First-principles data

| Compound | Space group | System | Functional | Remark | Result |
|---|---|---|---|---|---|
| galena (lead monosulfide) | Fm-3m, No. 225 | H(i) | DD-RSH-CAM | this method missed its lab check | highest stable charge 1 e; lowest stable charge 0.00 e |
| SiH3Cl adsorbed on Si-terminated PtSi(011) (axes b < a < c) precovered with 17.7 Pt per nm² | - | 1.58 nm² cell | r²SCAN+rVV10//rev-vdW-DF2 | the same calculation in rev-vdW-DF2 missed its lab check on clean surfaces; an adsorbed state may be short-lived; it may split as it lands | adsorption energy (negative if bound) -0.68 eV |
| isolated Hf adatom at the B-type step (triangular microfacet) on Rh(111) | - | - | DFT-PBEsol | - | energy at the step's foot relative to the terrace -0.901 eV |
| Zn2SnO4 (P4122) doped with Si on 3.12% of the Zn sites (7.7×10²⁰ cm⁻³) | - | periodic array of neutral dopants, site beside 4 O, at the undoped r2SCAN lattice, site symmetry 2, no spin-orbit coupling | TASK on r²SCAN geometries | the same calculation in HSE06 missed its lab check; another form is close in energy, and other methods may prefer it | Fermi level above the valence band edge 4.026 eV; rise of the absorption edge 1.130 eV; optical effective mass of the electrons 0.492 m_e; unscreened plasma energy 2.08 eV |
| diamond (carbon) | - | Al(C)–B(C) center, charge -1, spin 1/2, about C3v symmetry, nucleus: C with 4 C at 1.52 to 1.55 Å, 2.28 Å from the atom with the most spin, mean of 3 alike | r²SCAN on HSE06 geometries | - | net spin on the atom (in its Voronoi cell) 0.040 electrons |
| an O vacancy near the interface of HfO2/SiO2 on Si(110) | - | 2.0 Å into the amorphous SiO2 from interface 3, the second interface of SiO2 with HfO2, total charge +1, reaction: H in the O vacancy → the vacancy + H on a nearby anion | DFT-HSE06 | one path at one site in one model; the products have a lower arrangement; not checked against measurements | reverse barrier 0.41 eV; reaction energy (final less initial state) 2.24 eV |
| amorphous 2:1:3 indium-gallium-zinc oxide | - | O atom (bonded to 2 In, 1 Ga and 1 Zn; to 3 In and 1 Zn without the defect; 2.48 Å from the defect) at interstitial H (charge -1; as a hydroxyl; nearest metals Zn at 2.5 Å, In at 2.7 Å, Zn at 2.7 Å, Zn at 2.8 Å and In at 3.1 Å) | HSE06 on r²SCAN geometries | such values missed their lab check; a learned potential made the glass; metals trap two of the electrons, and in HSE06 such forms are almost never as stable as charge +1; includes a lasting rearrangement of the glass | quadrupole coupling C_Q of ¹⁷O -1.66 MHz |
| P-4m2 phase of GaAlAs2 in which selenium substitutes for 6.25% of the arsenic atoms (1.4×10²¹ dopants per cm³) | - | ordered alloy, periodic array of neutral dopants, at the undoped r2SCAN lattice, no spin-orbit coupling | HSE06 on r²SCAN geometries | not checked against measurements | shift on doping of the lowest level into which the conduction band edge splits -0.179 eV; spectral weight of the lowest level into which the conduction band edge splits 48 %; shift on doping of the second-lowest level into which the conduction band edge splits -0.058 eV; spectral weight of the second-lowest level into which the conduction band edge splits 50 % |
| O vacancy with extra N near the Si(001)/SiO2 interface, model 3 | - | 1.8 Å into the amorphous SiO2 from interface 1 | HISS | one site in one model; includes a wider rearrangement of the stack; its depth differs with its charge; not checked against measurements | binding energy (positive if bound) relative to a free N atom (Fermi level at the VBM of Si) 7.23 eV |
| amorphous Ga-Zn mixed oxide with a molar Ga-to-Zn ratio of 1:1 | - | Ga atom (bonded to 5 O; to 4 O without the defect; 3.31 Å from the defect) at an O vacancy (charge +2; the missing O was bonded to 2 Ga and 2 Zn; nearest metals Ga at 1.9 Å, Zn at 2.2 Å, Zn at 2.3 Å, Ga at 3.3 Å and Zn at 3.6 Å) | DFT-r2SCAN | not checked against measurements; a learned potential made the glass; includes a lasting rearrangement of the glass; without the cell's charged background, about 0.2 eV higher per unit of positive charge; with the core hole its sign may differ | initial-state Ga 1s binding-energy shift (relative to its element's mean in the defect-free film) 0.15 eV; initial-state Ga 1s binding-energy shift (relative to the same atom without the defect) 0.03 eV |
| pristine (100) face of MgO | - | ordered monolayer of the alcohol C10H5F17O (R-OH → RO* + H*, R = 1H,1H,2H,2H-perfluorodecyl, H* on a surface anion), 3.79 molecules per nm², 2 per cell | BEEF-vdW on rev-vdW-DF2 geometries | not checked against measurements; protons moved, so the layer isn't quite the equation's product | reaction energy per molecule (from the uncoated surface and the gas, negative if favourable) -1.44 eV |
| α-cristobalite SiO2(101) slab bearing 4.9 single silanols (≡Si-OH) per square nanometer of surface | - | band of the bend of OH bonded to Hf and Sn (mixed with the Sn-O stretch of OH bonded to Hf and Sn; the lower in wavenumber of 2 such; one mode per cell) at the reacting site after the step Sn-O-H* + HfCl4 → Sn-O-HfCl3* + HCl (earlier: SnCl4 binds at O-H and loses Cl as HCl, then H2O replaces the grafted group's Cl with OH, releasing HCl (three times)), 1.6 nm² cell | rev-vdW-DF2 | such values missed their lab check in r2SCAN+rVV10; the product may have lower forms; less sure, as it couples to atoms that were held | harmonic wavenumber 425 cm-1 |
| gaseous Si(CH2Ph)(OMe)3 | - | name: (benzyl)trimethoxysilane | binary-encounter-Bethe (BEB) theory on G0W0 levels//ωB97X-D3(BJ) | this method missed its lab check | peak total electron-impact ionization cross section 34.0 Å² |
| reaction Ir(C2H4)2(Cp)* → Ir(C2H4)(Cp)* + C2H4* on Ir(211) precovered with 7.7 CO per nm² | - | 1.82 nm² cell | r²SCAN+rVV10//rev-vdW-DF2 | the same calculation in rev-vdW-DF2 missed its lab check on clean surfaces' barriers; the clean surface was searched harder than the layer; it binds differently on the clean surface; the clean surface's value is doubtful | energy of the transition state less that on the clean surface, both relative to the gas 3.11 eV |
| β-Si3N4(0001) with 6.0 NH2 and 6.0 NH per nm² | - | O atom (in C3NiO3; bonded to C; one of 3 alike) of the adsorbed product of the step Ni(CO)4 → Ni(CO)3* + CO, coverage 0.67 per nm² | r²SCAN+rVV10 | the product may have lower forms | bond length O-C 1.15 Å; height above the adsorbate-free surface's top heavy atom 3.0 Å |
| unpassivated (110) face of rutile-structured SnO2 | - | ordered monolayer of the amine C18H39N (R-NH2 → RNH2*, R = octadecyl), 4.66 molecules per nm², 2 per cell | BEEF-vdW on rev-vdW-DF2 geometries | not checked against measurements; sensitive to the slab's thickness; not every molecule is bonded to the surface | reaction energy per molecule (from the uncoated surface and the gas, negative if favourable) -1.94 eV |
| amorphous 1:1:2 indium-gallium-zinc oxide | - | Zn atom (bonded to 4 O; 4.00 Å from the defect) at an O vacancy holding two H (charge 0; as two H on metals; the missing O was bonded to 1 Ga and 2 Zn; nearest metals Ga at 1.9 Å, Zn at 1.9 Å, Zn at 2.1 Å, Zn at 3.1 Å and Ga at 3.3 Å) | DFT-r2SCAN | such values missed their lab check; a learned potential made the glass | quadrupole coupling C_Q of ⁶⁷Zn 37.8 MHz; field-gradient asymmetry η 0.47 |
| diamond cubic elemental silicon | Fd-3m, No. 227 | B(Si)–Te(Si) center, charge 0, spin 1/2, about Cs symmetry, nucleus: Si with 3 Si at 2.33 to 2.34 Å and 1 Te at 2.66 Å, with the most spin, mean of 2 alike | r²SCAN on HSE06 geometries | the cell is far too small for this state; sensitive to the k-mesh; the isotropic part lacks core polarization | isotropic ²⁹Si hyperfine coupling a -15.7 MHz; axial ²⁹Si hyperfine coupling b (A∥ = a + 2b) -9.16 MHz |
| Pd2Si | P-62m | La migration by the vacancy mechanism, on Pd's site, paired with a vacancy of Pd | PBEsol on r²SCAN geometries | the same calculation in r2SCAN missed its lab check; the whole cell distorts, so it may depend on the cell's size | activation energy of diffusion at a fixed vacancy concentration 0.89 eV |
| Al | Fm-3m | adsorbed atomic C on the (111) surface, unreconstructed, with the B step (close-packed, with a triangular microfacet), on the vicinal (332) surface with terraces 13.1 Å wide, one C per 8.5 Å of step | DFT-PBEsol | the same calculation in r2SCAN+rVV10 missed its lab check; sensitive to the k-mesh | binding energy to the step (from its best terrace site to its best step site, positive if it gathers at steps) 0.22 eV; change in the step energy per length (on moving the C from the terrace to the step) -26 meV/Å; log10 of the ratio of its best step site's occupancy to its best terrace site's (dilute Boltzmann estimate at 25 °C) 3.8; log10 of the ratio of its best step site's occupancy to its best terrace site's (dilute Boltzmann estimate at 200 °C) 2.4; log10 of the ratio of its best step site's occupancy to its best terrace site's (dilute Boltzmann estimate at 400 °C) 1.7 |
| dissociation step *Mo(PF3)6 → *Mo(PF3)5 + *PF3 on I/Mo(110) with 3.4 I atoms per nm² already on the surface | - | 1.75 nm² cell | RPBE//rev-vdW-DF2 | a ligand is bound by another atom than usual; the barrier may be too high, as the path starts above the reactants' lowest state; only an estimate, as no saddle converged; the reactant is unbound in this method, so this means little | activation barrier from the adsorbed reactant 1.33 eV |
| V_C near the interface of SiO2 on the polar faces of 4H-SiC, model 3 | - | 5.8 Å into the 4H-SiC from interface 2, the C face, (000-1), of 4H-SiC against SiO2, at a site bonded to 4 Si | DFT-HSE06 | one site in one model; this method missed its lab check | transition level above valence band of 4H-SiC (+2/+1) 1.47 eV; transition level below conduction band of 4H-SiC (+2/+1) 1.66 eV; transition level above valence band of amorphous SiO2 (+2/+1) 4.19 eV; transition level below conduction band of amorphous SiO2 (+2/+1) 3.28 eV; transition level above valence band of 4H-SiC (+1/0) 1.57 eV; transition level below conduction band of 4H-SiC (+1/0) 1.56 eV |
| wurtzite gallium mononitride | - | In(Ga)–Li(i) center, charge +1, atom: Li with 3 N at 1.89 to 1.95 Å and 6 Ga at 2.29 to 2.43 Å, part of the defect | DFT-r2SCAN | - | Bader charge of Li (ground state) 0.81 e |
| aqueous species PdBr(H2O)3⁺ | - | square planar, singlet | B3LYP-D4/C-PCM with no outer waters | - | O-H bond length of the most positive H 0.976 Å; zero-point energy 202.6 kJ/mol; coordination number of Pd 4 |